ωB97M-V/SMD//B3LYP-D4 with no outer waters gives [Ni(C2H3N3)(H2O)5]²⁺ dissolved in water (octahedral, triplet, ligand bound by 1 ring N, protonated at ring N; ligand, in any protonation state: 1,2,3-triazole) (remark: a structure keeps a stray imaginary mode) an ε_HOMO of -10.389 eV, an energy of the lowest unoccupied molecular orbital (which may be diffuse) of 0.445 eV, a solvation energy from a continuum solvent model of -821.9 kJ mol⁻¹ and a molecular dipole moment referenced to the center of mass of 3.75 D. harmonic transition-state theory on rev-vdW-DF2 gives the process Mo(NH)F5(a) → Mo(HF)NF4(a) on a β-Mo2N(001) slab terminated by Mo/N (remark: this method missed its lab check on barriers; a lower path, on which other bonds change too, may exist) a log10(kf/s⁻¹) at 200 °C of 0.6, a log10(kf/s⁻¹) at 300 °C of 2.8, a log10(kf/s⁻¹) at 400 °C of 4.3 and a log10(k_−1/s⁻¹), reverse step, T = 300 °C of 8.8. HISS gives H_i at the Si3N4/Al0.25Ga0.75N interface for both polarities of Al0.25Ga0.75N (3.6 Å into the Al0.25Ga0.75N from interface 1, the metal face, (0001), of Al0.25Ga0.75N against Si3N4, bonded to 1 N at charge +1, bonded to 1 Al + 2 Ga at charge -1) (remark: one site in one model; shallow levels aren't counted; its depth differs with its charge) a most stable defect charge state with the Fermi energy at the valence-band maximum of Al0.25Ga0.75N of 1 e and a q (EF at Al0.25Ga0.75N CBM) of -1 e. r2SCAN gives hydrogen trapped by the nitrogen vacancy in TiN (titanium(III) nitride) in Fm-3m (H next to 6 Ti) (remark: rough, from a coarse k-mesh) a relaxation volume ΔV_rel of 0.2 Å³. r2SCAN+rVV10 gives bis(ethylcyclopentadienyl)ruthenium adsorbed on a full inhibitor layer of trimethoxy(propyl)silane (bound by Si(nPr)(OMe)3 + H* → SiC5H13O2* + CH4O; 2.3 per nm²) on hydroxylated monoclinic ZrO2(-111) facet bearing 4.5 bridging OH groups per square nanometer (1.33 nm² cell) a nearest-neighbour distance from the molecule's C to inhibitor H of 2.57 Å, a z(Ru, precursor) − z(top heavy atom, undisturbed layer) of 2.2 Å and a net QTAIM (Bader) charge of the adsorbed species of 0.01 e. RPBE//r2SCAN+rVV10 gives the reaction AsH3(g) → AsH2* + H* (dissociative adsorption; AsH2 goes to the Si adatom and H to the Si rest atom) at an adatom and the nearest rest atom (bare Si and bare Si) on clean Si(111)-(2×2) with adatoms (1.54 nm² cell) (remark: r2SCAN+rVV10 missed its lab check on barriers) a forward reaction barrier from the adsorbed state of 0.18 eV, a transition-state energy relative to the separated reactants of 0.16 eV and an Ea,rev of 1.84 eV. r2SCAN ΔSCF gives a B substitutional on Be (B_Be) in bromellite (beryllium monoxide) (charge +1, atom: Be with 4 O at 1.63 to 1.72 Å, 2.7 Å from the defect) (remark: such values missed their lab check, which had only other elements) a Be 1s core-level shift relative to the perfect crystal of 0.81 eV, an initial-state contribution to the Be 1s core-level shift relative to the perfect crystal of 0.81 eV and a final-state contribution to the Be 1s core-level shift relative to the perfect crystal of 0.00 eV. PBE0-D3(BJ) gives gaseous Al(EtCp)3 a total dipole moment of 0.49 D, an ε_HOMO of -5.96 eV, a computed ε_LUMO − ε_HOMO of 5.44 eV, a ZPE correction to the electronic energy of 1102.1 kJ mol⁻¹, a standard molar entropy S°_m(298 K) of 663 J/(mol K) and a harmonic frequency of the strongest IR band of 824 cm^-1. PBE0-D3(BJ) gives gaseous SnMe3(dmae) (dmae: 2-dimethylaminoethoxo) a distance from the central Sn to the ligand C atom of 2.142 Å, a distance from the central Sn to the ligand O atom of 1.993 Å, a distance from the central Sn to the ligand N atom of 3.118 Å, an IAO atomic charge at the Sn center of 1.36 e and a QTAIM charge on the central Sn of 1.83 e. PBEsol gives a Li substitutional on Si (Li_Si) in 3C-carborundum in F-43m (neutral, 3 unpaired electrons) (remark: from a small supercell, whose images affect the defect strongly) a Li–C distance to the 3 nearest C neighbors of 2.08 Å, a Li–C bond-stretching force constant (3 nearest C neighbours) of 2.9 eV/Å², a Li–C distance (4th nearest C atom) of 2.09 Å and a bond-stretching force constant k between Li and its 4th closest C atom of 3.3 eV/Å². DD-r2SCAN predicts that a Re substitutional on Hf (Re_Hf) in monoclinic hafnium dioxide (in its lowest form at each charge) (remark: the supercell may bias an open shell's anisotropy; not checked against measurements) has a lowest principal value of the force dipole tensor at defect charge q = 0 (positive when it dilates the crystal) of -7.6 eV, an intermediate eigenvalue of the elastic dipole tensor in charge state 0 (positive for lattice expansion) of 0.0 eV and a P1 in the 0 charge state (elastic dipole principal values ordered P1 ≥ P2 ≥ P3, positive for dilatation of the crystal) of 4.3 eV. detailed balance with unit sticking on rev-vdW-DF2 gives SiCl4(ads) on PtSi(011) (b < a < c setting) with outermost Si layer (remark: this method missed its lab check on binding energies) a log10 of the desorption rate constant in s⁻¹ at 200 °C of 12.2, a log10 of the desorption rate constant in s⁻¹ at 300 °C of 12.7 and a log10 of the desorption rate constant in s⁻¹ at 400 °C of 13.0. r2SCAN+rVV10 predicts that GeCl4 adsorbed on fluorinated α-Al2O3(0001), with 15.3 bridging F per nm² (coverage 0.73 per nm², intact) has a closest-contact distance between adsorbate Cl and surface F atoms not bonded to each other of 3.22 Å and a largest change in d(Ge–Cl) from the free to the adsorbed molecule of 0.002 Å. ωB97M-V//ωB97X-D3(BJ) predicts that the gas-phase dissociative electron attachment e⁻ + AgCl(PMe3) → Ag(PMe3) + Cl⁻ (remark: not checked against measurements) has a 0 K thermochemical threshold energy of 1.04 eV. B2GP-PLYP-D3(BJ)//ωB97X-D3(BJ) gives the gas-phase electron-impact dissociative ionization e + CBr3I → CBr2I⁺ + Br + 2e (remark: this method's mean absolute error is over its lab check's limit) a 0 K thermochemical threshold energy of 9.82 eV. B3LYP-D4/C-PCM with no outer waters gives [Cu(C7H5O2)(H2O)2]⁰(aq) (T-shaped, singlet, ligand bound by 1 carboxyl O; ligand, in any protonation state: benzoate) a Cu–O(carboxyl) distance of 1.909 Å, a shortest copper–water bond length of 1.966 Å and a longest Cu–O(H2O) bond of 2.380 Å. LDA predicts that AlN (wurtzite), Sc content 16.7% of cation sites ((0001) film at -2% biaxial strain, one quasi-random Al40Sc8N48 cell, uniform polarization reversal through the layered hexagonal structure) (remark: the same calculation in r2SCAN+rVV10 missed its lab check; real films switch at far lower fields) has an Ec,int from the path's maximum slope, forward direction of 37.7 MV/cm and an intrinsic coercive field for backward switching, from the steepest slope of the energy path of 37.8 MV/cm. r2SCAN+rVV10//rev-vdW-DF2 gives the reaction O2* → 2 O* on Ru/Si-terminated CsCl-type RuSi(110) precovered with 13.4 O per nm² (0.97 nm² cell) (remark: the same calculation in rev-vdW-DF2 missed its lab check on clean surfaces' barriers; the surface itself rearranges; the layer rearranges into a higher form than its reference, and a lower one may exist; an adsorbed state may be short-lived; it may split as it lands; the layer has a lower arrangement that the search missed; may include a further rebuilding of the surface; the path may rise further; only an estimate, as no saddle converged; the top lies below the separated reactants or products) a transition-state energy relative to the adsorbed reactant of -0.01 eV. DLPNO-CCSD(T)/CBS//B3LYP-D4 plus ωB97M-V/SMD solvation predicts that the Si-Si oxidation step for Si in HF/H2O2/H2O solution (cluster model: SiH2(SiH3)-SiH3) (3 further explicit waters, etchant at 1 mol/L, its parts already together, one-step oxidation) (remark: this method missed its lab check) has a ΔG of the reactant complex vs. separated reactants (25 °C) of 29.9 kJ mol⁻¹, a Gibbs energy of the transition state relative to the separated reactants (2 Si-O bonds form, Si-Si breaks, O-O breaks and 2 H transfers, 25 °C) of 125.6 kJ/mol and a G(product complex) − G(separated reactants) at 25 °C of -472.4 kJ mol⁻¹. r2SCAN gives magnesium- and zirconium-codoped wurtzite GaN, with 4.17% and 4.17% of cation sites occupied, respectively (stress-free, one quasi-random Ga44Mg2Zr2N48 cell, single domain) (remark: the same calculation in r2SCAN+rVV10 missed its lab check) a piezoelectric charge coefficient (d33) of 3.4 pm/V, a piezoelectric charge coefficient (d31) of -1.7 pm/V, a piezoelectric charge coefficient (d15) of -3.1 pm/V and a piezoelectric strain coefficient d33,f of a laterally clamped film, along c of 2.51 pm/V. HISS predicts that H2 as a molecular interstitial in an amorphous oxide with cation composition In:Ga = 3:1 (remark: a learned potential made the glass; not checked against measurements) has a spread (1σ) over sites adjacent to voids in the lowest elementary-step barrier for H2 cleavage into one cation-bound H and a hydroxyl at charge 0 of 0.19 eV and a standard deviation across sites adjoining voids of the lowest barrier height ΔE‡ for one-step relocation of H2 (net charge 0) of 0.65 eV. r2SCAN+rVV10 gives the reaction Cl* + H* → HCl(g) (recombinative desorption) at two neighbouring rebonded atoms at a step's foot (Si-Cl and Ge-H) on Si(001)-(2×1):Cl surface with SB steps of the rebonded type, bare only at the reaction site (4.73 nm² cell) (remark: not checked against measurements) a reaction energy to the separated products of 2.82 eV, a reaction energy to the adsorbed products, before desorption of 2.36 eV and an E_des of the gaseous product of 0.47 eV. HSE06 predicts that a Cu substitutional on Ti (Cu_Ti) in anatase titanium(IV) oxide in I41/amd (in its lowest form at each charge) (remark: the supercell may bias an open shell's anisotropy; not checked against measurements) has a min eig(Pij), elastic dipole tensor, q = -1, EF − E_VBM = 0 (positive for expansion) of -2.4 eV, a middle principal elastic dipole moment at charge -1, Fermi level at VBM (sign convention: positive expands the crystal) of 1.6 eV and a highest elastic dipole principal value for the defect with charge -1, Fermi level at the top of the valence band (expansion positive) of 1.6 eV. transition-state theory on rev-vdW-DF2//r2SCAN+rVV10 gives the reaction O-H* + Hf(OiPr)4 → O-Hf(OiPr)3* + iPrOH (Hf(OiPr)4 = tetraisopropoxohafnium) on amorphous MoO3 with an OH density of 4.1 nm⁻², as a model of native Mo oxide (1.46 nm² cell, gas at 10 Pa) (remark: this method missed its lab check on sticking probabilities; an upper limit; no saddle was found; one patch of a glass that a learned potential made; with estimated vibrations) a log10 γ (γ = reaction probability per collision) at 250 °C of 0.0. r2SCAN predicts that a Si vacancy near the interface of HfO2/SiO2 on Si0.75Ge0.25(001) strained to Si (7.3 Å into the Si0.75Ge0.25 from interface 1, the upper (001) face of Si0.75Ge0.25 against SiO2, at a site bonded to 2 Ge + 2 Si) (remark: one site in one model; not converged with the cell's size; the same calculation in HSE06 missed its lab check) has a U_eff = E(q+1) + E(q−1) − 2E(q) at q = -1 of 0.34 eV. PBEsol on rescaled r2SCAN cells gives amorphous W50Si20N30 (without spin) (remark: not checked against measurements; a learned potential made the glass) a density of 13.18 g cm⁻³. rev-vdW-DF2 predicts that the SiH3* adlayer on Sc–Si-terminated ScSi(010) (axis lengths c < a < b) (1.16 nm² cell) (remark: not checked against measurements) has a mean reaction energy per adsorbate for forming the adlayer from SiH4(g) and H2(g), at 0.9 nm⁻² of -0.97 eV, a mean reaction energy per adsorbate for forming the adlayer from SiH4(g) and H2(g), at 1.7 nm⁻² of -0.91 eV, a mean reaction energy per adsorbate for forming the adlayer from SiH4(g) and H2(g), at 2.6 nm⁻² of -0.87 eV, a mean reaction energy per adsorbate for forming the adlayer from SiH4(g) and H2(g), at 3.4 nm⁻² of -0.85 eV, a mean reaction energy per adsorbate for forming the adlayer from SiH4(g) and H2(g), at 4.3 nm⁻² of -0.82 eV and a mean reaction energy per adsorbate for forming the adlayer from SiH4(g) and H2(g), at 5.2 nm⁻² of -0.77 eV. rev-vdW-DF2 with HSE06 band edges predicts that a Si substitutional on F (Si_F) in CaF2 (calcium difluoride) in Fm-3m (with the pure elements as reservoirs) (remark: an unsure finite-size correction; not checked against measurements) has a defect formation energy at mid-gap of 8.61 eV and a stable charge state q at midgap EF of 3 e. ωB97M-V//ωB97X-D3(BJ) predicts that the formation of the H2O⁺/Co(CO)(NO)⁻ ion pair in electron collisions with free Co(CO)(NO)(OH2) molecules (remark: not checked against measurements; spin-contaminated) has a 0 K thermochemical threshold energy of 11.71 eV. harmonic transition-state theory on RPBE//rev-vdW-DF2 gives the reaction NiCp(NO)* → Ni(cyclo[CCHCHCHCH])(NO)* + H* on Ni(111) (remark: a ligand is bound by another atom than usual) a log10 of the reverse rate constant in s⁻¹ at 300 °C, per site at unit coverages of 5.9. RPBE//rev-vdW-DF2 gives SiH3N(CH3)2 adsorbed on Co/Si-terminated CoSi(100) (remark: the same calculation in rev-vdW-DF2 missed its lab check on binding energies; some starts fell apart, so it may be short-lived) a harmonic Gibbs free energy of adsorption at 10 Pa and 200 °C of 0.61 eV, a harmonic Gibbs free energy of adsorption at 10 Pa and 300 °C of 0.90 eV and a harmonic Gibbs free energy of adsorption at 10 Pa and 400 °C of 1.18 eV. rev-vdW-DF2//r2SCAN+rVV10 predicts that the reaction C4H10O3P* + H2 → BuPO3H2 + H* at a full inhibitor layer of butylphosphonic acid (bound by BuPO3H2 + OH* → PC4H10O3* + H2O; 4.7 per nm²) on non-crystalline Ta2O5 with 4.7 surface OH groups per square nanometer (1.27 nm² cell) (remark: r2SCAN+rVV10 missed its lab check on layers' densities and losses; one patch of a glass that a learned potential made; the reference surface relaxed to a lower form; the slab has a lower form) has a transition-state energy relative to the adsorbed state of 0.81 eV, a transition-state energy relative to the separated reactants of 0.67 eV, a reaction energy to the adsorbed products, relative to the separated reactants of 0.62 eV, a ΔE_rxn (separated reactants → separated products) of 2.42 eV and a product desorption energy of 1.79 eV.